First-principles data

| compound | symmetry | system | method | remark | result |
|---|---|---|---|---|---|
| In2TeS5 | P1 | - | DFT-PBEsol | doubtful | hole mass (harmonic mean over directions) 1.841 m_e |
| zinc metasilicate (ZnSiO3) | Pnma | - | DFT-PBEsol | - | hole mass (harmonic mean over directions) 1.977 m_e; shear modulus (Hill average) 147.0 GPa; Young's modulus (Hill average) 371.4 GPa; highest zone-centre vibration of the computed cell 815.6 cm⁻¹; Poisson's ratio (Hill average) 0.263; longitudinal speed of sound in a polycrystal 9.001 km/s |
| In5AlP6 | R3 | - | DFT-PBEsol | - | hole mass (harmonic mean over directions) 0.212 m_e |
| Sr6Te5Se | C2/m | - | DFT-PBEsol | - | hole mass (harmonic mean over directions) 0.344 m_e |
| InSiO3 | P-31m | - | r2SCAN+D4 | - | hole mass (harmonic mean over directions) 0.582 m_e |
| MgAl2Te4 | Ama2 | - | DFT-PBEsol | - | hole mass (harmonic mean over directions) 0.470 m_e |
| Ba2SnPb3Te6 | Cm | - | DFT-r2SCAN | - | hole mass (harmonic mean over directions) 0.337 m_e; energy of mixing from BaPb2Te3 and BaSn2Te3 in the P-3m1 structure 1.083 meV/atom |
| Pb4CdSTe4 | R-3m | - | r2SCAN+rVV10 | - | hole mass (harmonic mean over directions) 0.250 m_e |
| SrCa2Te3 | P-3m1 | - | GAM | - | hole mass (harmonic mean over directions) 0.346 m_e |
| CsC2N5 | C2/c | - | DFT-r2SCAN | doubtful | hole mass (harmonic mean over directions) 5.639 m_e |
| NaLiScSbS4 | P2/m | - | LDA (VWN) | - | hole mass (harmonic mean over directions) 0.294 m_e |
| Ba2Ga2O5 | C2/m | - | DFT-PBEsol | doubtful | hole mass (harmonic mean over directions) 1.272 m_e |
| VSeSH | Pm | - | r2SCAN+rVV10 | - | hole mass (harmonic mean over directions) 1.849 m_e; median energy of the optical transitions 3.583 eV |
| KNa2YBr3Cl3 | P1 | - | DFT-HSE06 | doubtful | hole mass (harmonic mean over directions) 5.389 m_e |
| Ag2Zn2TeO6 | C2/m | - | DFT (LDA) | - | hole mass (harmonic mean over directions) 1.687 m_e |
| BeZnTeSe | Pmc21 | - | PBEsol+D3(BJ) | - | hole mass (harmonic mean over directions) 0.372 m_e |
| Na2Tl3Br5 | C2/m | - | DFT-PBEsol | - | hole mass (harmonic mean over directions) 0.979 m_e; shear modulus (Hill average) 8.30 GPa; Young's modulus (Hill average) 21.73 GPa; Poisson's ratio (Hill average) 0.310; longitudinal speed of sound in a polycrystal 2.322 km/s |
| PtSnSe | Pca21 | - | optB88-vdW | - | hole mass (harmonic mean over directions) 0.390 m_e |
| copper aluminum ditelluride (CuAlTe2) | Pm | - | DFT (LDA) | - | hole mass (harmonic mean over directions) 0.305 m_e |
| NaLiBe2P2 | P-3m1 | - | MS1 | - | hole mass (harmonic mean over directions) 0.474 m_e |
| CuBiSeTe | R-3m | - | DFT (LDA) | - | hole mass (harmonic mean over directions) 0.167 m_e |
| La2GeI2 | R-3m | 2D sheet, number of layers: 3 | r2SCAN+D3(BJ)-ATM | doubtful | hole mass (harmonic mean over directions) 0.433 m_e |
| α-magnesium chloride | R-3m | - | rev-vdW-DF2 | - | hole mass (harmonic mean over directions) 1.221 m_e |
| K2SrZn2S4 | C2/m | - | r2SCAN+D3(BJ)-ATM | - | hole mass (harmonic mean over directions) 0.927 m_e |